Computed values

| Crystal | Space group | Case | Theory | Result |
|---|---|---|---|---|
| cubic dirubidium hexafluoromanganate | - | +1.6% (111) biaxial strain, out-of-plane dimension fixed | PET-OMat-S+D3(BJ) (machine-learned potential) | E(ε) − E(0) 1.115 meV per atom; mean in-plane stress σ$_∥$ (positive = tensile) 0.613 GPa |
| Ga$_7$P$_4$As$_3$ | No. 8 | - | DFT (PBE) | m$_h$* (harmonic average over directions) 0.156 m_0 |
| SnHf$_3$O$_8$ | No. 25 | - | DFT (PBE) | calculated energy band gap 2.75 eV |
| Sn$_2$GaCuO$_6$ | No. 25 | - | MACE-MPA-0 (machine-learned potential) | cell volume per atom 12.4 Å³ per atom |
| ordered W$_{0.5}$Mo$_{0.5}$Se$_2$ | - | 2D sheet | DFT (PBEsol) | average nearest-neighbour interatomic distance 2.529 Å; thickness between the outermost atoms 3.742 Å; cell parameter a 3.244 Å; lattice constant b 5.885 Å; Se-site bond length averaged over the 3 nearest neighbours 2.554 Å |
| W₂Mo₂SeSTe₆ | Pm, no. 6 | - | DFT (r2SCAN) | calculated minimum direct energy gap 0.953 eV |
| germanium(II) iodide | - | 2D sheet | revPBE | calculated energy band gap 2.15 eV |
| manganous iodide | - | 2D sheet, fixed MgI$_2$ cell | WC | total magnetic moment per atom 1.67 μB/atom |